Calculations on a pair made of a W atom occupying a Hf lattice site and a Si atom occupying a Hf lattice site in monoclinic HfO2 (P21/c, #14) (charge -1, spin 1/2, about C1 symmetry, nucleus: O with 2 Hf at 2.03 to 2.09 Å and 1 W at 2.09 Å, 2.09 Å from the atom with the most spin) with r²SCAN on HSE06 geometries (remark: may be spin-contaminated) yield a ¹⁷O nuclear quadrupole coupling e²Qq/h of -2.22 MHz and a local spin population from Voronoi analysis of 0.080 electrons.
Calculations on an isolated slab with 6 metal-atom layers built from bulk ferroelectric Pca21 ZrO2 in the (100) orientation (polar c axis, 1×2 surface cell (51 Å²), unpassivated, 2 Sc_Zr + 1 V_O per cell, Sc in the surface cation layer) with r²SCAN+rVV10 (remark: this method missed its lab check; the doped film is only metastable; includes a rearrangement of a face with the dopants in the middle) yield a ΔE_seg from the slab center, negative if favorable of -0.548 eV per Sc.
With hybrid DFT (HSE06), we obtain for a Mo atom occupying a Zr lattice site in monoclinic ZrO2 (minimum-energy configuration at every charge state) (remark: the supercell may bias an open shell's anisotropy; not checked against measurements) a formation energy relative to the unstrained crystal at -1.5% hydrostatic volume strain, charge +1, Fermi energy at the valence band edge of -97 meV, a formation energy relative to the unstrained crystal at +1.5% hydrostatic volume strain, charge +1, Fermi energy at the valence band edge of 83 meV, an E_form(ε_biax = -2%) − E_form(ε_biax = 0), (001) plane, q = +1, E_F = E_V of -332 meV, an E_form(ε_biax = +2%) − E_form(ε_biax = 0), (001) plane, q = +1, E_F = E_V of 215 meV, a strain-induced shift in formation energy for charge state q = +1 with E_F at the valence band maximum, uniaxial stress along [100], ε = -1% of -64 meV and a strain-induced shift in formation energy for charge state q = +1 with E_F at the valence band maximum, uniaxial stress along [100], ε = +1% of 62 meV.
Calculations on a Cr interstitial defect in Al2SbAs (P-4m2, #115) (chemically ordered alloy) with r²SCAN+rVV10 with HSE06 band edges (remark: a lower state may be missing) yield a no-phonon line energy for electron trapping by the defect in charge state +2 of 0.98 eV, a relaxation energy E_rel (electron capture, initial charge +2) of 0.10 eV and an emission linewidth at 300 K for electron capture by the +2 charge state of 0.17 eV.
With HSE06 on r²SCAN geometries, we obtain for a Ga atom (bonded to 4 O; to 5 O without the defect; 3.92 Å from the defect) at an O vacancy (charge 0; the missing O was bonded to 2 In and 2 Zn; nearest metals In at 1.6 Å, In at 1.8 Å, Zn at 2.3 Å, Zn at 2.5 Å and Zn at 3.2 Å) in amorphous In-Ga-Zn oxide (In:Ga:Zn = 3:1:1) (remark: such values missed their lab check; a learned potential made the glass; includes a lasting rearrangement of the glass) a C_Q (e²qQ/h) of ⁷¹Ga of -13.7 MHz.
With HSE06 on r²SCAN geometries, we obtain for MgZnO2 in space group Pmc2₁ doped to 1.3×10²¹ cm⁻³ with Si on the Mg sublattice (6.25% of sites) (ordered alloy supercell, periodic charge-neutral doping, pristine r2SCAN lattice constants, SOC not included) (remark: this method missed its lab check) a theoretical shift in bandgap energy from the undoped to the doped crystal (host-like band edges) of -0.357 eV.
Calculations on one impact of a neutral 50 eV Ar atom on adsorbate-free TiN(100) (incident perpendicular to a 0 K slab, targeted 0.1 Å from the middle of the widest opening between the top atoms, undeflected path passing 1.40 Å from one top N atom and 1.58 Å from another, depths positive below and negative above the uppermost host atom) with r²SCAN molecular dynamics (remark: one trajectory, not a mean) yield a change in potential energy ΔU at t = 29.7 fs of 22.42 eV, a change in potential energy ΔU at t = 94.5 fs of 34.60 eV, a change in potential energy ΔU at t = 137.8 fs of 21.99 eV, a change in potential energy ΔU at t = 159.8 fs of 15.44 eV, a change in potential energy ΔU at t = 190.6 fs of 14.02 eV and a change in potential energy ΔU at t = 232.2 fs of 15.64 eV.
Calculations on the reaction PHC(CH3)3* → PH* + H* + CH2C(CH3)2(g) (β-hydride elimination; the group's β H atom goes to a surface Ge atom that is two bonds from its site) at the two atoms of one dimer (Ge-PHC(CH3)3 and Ge-H) on otherwise clean Si(001)-2×1, with its top layer of Ge (2.36 nm² cell) with HSE06-D3(BJ)//r²SCAN+rVV10 (remark: not checked against measurements) yield an energy change of reaction, final state = separated products of 1.76 eV, a ΔE(ads. products), pre-desorption reaction energy of 1.21 eV and an energy required to desorb the gaseous product of 0.55 eV.
Calculations on CH3OH(ads) → CH2OH(ads) + H(ads) on acetylacetonate-covered Mo(110) (2.3 ligands/nm²) (1.75 nm² cell, acac: acetylacetonate) with r²SCAN+rVV10//rev-vdW-DF2 (remark: not checked against measurements; the layer has a lower arrangement that the search missed) yield a ΔE_rxn (species adsorbed separately) of -0.35 eV.
Calculations on a Ga atom (neighbours O at 1.82, 1.88 and 1.89 Å; H at 1.54 Å; nearest metal Ga at 2.89 Å; 1.54 Å from the defect) at interstitial H (charge -1; as H on metal; nearest metals Ga at 1.5 Å, Ga at 2.5 Å, Ga at 2.8 Å, Ga at 3.0 Å and Ga at 3.2 Å) in Ga2O3 in the amorphous phase with HSE06 ΔSCF on r²SCAN geometries (remark: not checked against measurements; a learned potential made the glass; usually not the lowest form at this charge; includes a lasting rearrangement of the glass; without the cell's charged background, about 0.2 eV higher per unit of positive charge) yield a ΔE_B(Ga 2p) with respect to the pristine-film Ga average of -0.46 eV.
Calculations on the reaction Ru(EtCp)2 → Ru(EtCp)* + EtCp* (dissociative adsorption) on clean (0001) surface of Ru (1.01 nm² surface cell) with rev-vdW-DF2//r²SCAN+rVV10 (remark: r2SCAN+rVV10 missed its lab check on barriers; a higher saddle may lie on the way; crowded by its periodic images; the saddle covers only a later part of the step; the saddle covers only part of the step) yield a reverse barrier height E_b,rev of 1.52 eV.
With DFT (r2SCAN), we obtain for a pair made of a Zr vacancy and an O vacancy in zircon-type ZrSiO4 (charge 0, atom: O with 1 O at 1.49 Å and 1 Si at 1.70 Å, 1.9 Å from the defect) an O Bader charge q (ground state) of -0.79 e and a Δq_Bader(O) relative to the pristine bulk of 0.69 e.
Calculations on an N atom (in C8H14HfNO; bonded to 2 C and Hf) of the adsorbed product of the step O-Hf(C5H5)(NMe2)2* + MeOH → O-Hf(C5H5)(NMe2)(OMe)* + HNMe2 (earlier: HfCp(NMe2)3 binds at O-H and loses NMe2 as HNMe2) on α-cristobalite SiO2(101) surface with 4.9 single silanol groups per nm² (coverage = 0.61/nm2) with r²SCAN ΔSCF on r²SCAN+rVV10 geometries (remark: not checked against measurements; the product may have lower forms) yield a core-level N 1s binding-energy shift relative to N bonded to 2 C and Hf in gaseous HfCp(NMe2)3, a mean over 3 such atoms of 0.32 eV, an initial-state effect on the N 1s CLBE shift, referenced to N bonded to 2 C and Hf in HfCp(NMe2)3 vapor, mean over 3 such atoms of 0.80 eV and a final-state (screening) part of the N 1s shift relative to N bonded to 2 C and Hf in gaseous HfCp(NMe2)3, a mean over 3 such atoms of -0.48 eV.
With HSE06 on r²SCAN geometries, we obtain for a Ga atom (bonded to 5 O; 3.22 Å from the defect) at an O vacancy (charge +2; the missing O was bonded to 2 In and 1 Ga; nearest metals In at 2.1 Å, In at 2.7 Å, Ga at 3.0 Å, Ga at 3.0 Å and Ga at 3.2 Å) in a-In-Ga-O (cation ratio In:Ga = 1:1) (remark: such values missed their lab check; a learned potential made the glass; includes a lasting rearrangement of the glass) a C_Q (e²qQ/h) of ⁷¹Ga of -13.4 MHz.
With DFT-PBEsol, we obtain for wurtzite GaN co-doped with Be (16.7% of cation sites) and Hf (16.7% of cation sites) (fully relaxed, one Ga32Be8Hf8N48 SQS, uniform switching through the layered hexagonal (P6_3/mmc) structure) (remark: not checked against measurements) a polarization reversal barrier of 278.8 meV per formula unit, an end-point energy difference of the switching path (final minus initial) at fixed dopant arrangement of -0.6 meV per formula unit and a P_s along c (ΔP/2) of 124.8 μC/cm2.
Calculations on the aqueous cleavage of the Si-H bond of SiH-H on an edge of a ten-atom cage cut from silicon and capped with H, as on a (100) face (a cluster model of silicon) by NH2O⁻ (3 further explicit waters, etchant at 1 mol/L, associative path) with r²SCAN-D4/SMD//B3LYP-D4 (remark: this method missed its lab check) yield a Gibbs free energy of activation ΔG‡ at 25 °C for the greatest climb from the reactants or any previously reached minimum of 59.3 kJ/mol and a base-10 logarithm of the per-bond Eyring rate in s⁻¹ at 25 °C and an etchant concentration of 1 mol L⁻¹ of 2.4.